[LDA+SOC] Ag2B2TeS2Se [C2] (remark: doubtful: it includes the strain energy of another functional's geometry): ΔE_mix vs. C2 Ag2B2S3Se and C2 Ag2B2Te3Se = 0.393 meV atom⁻¹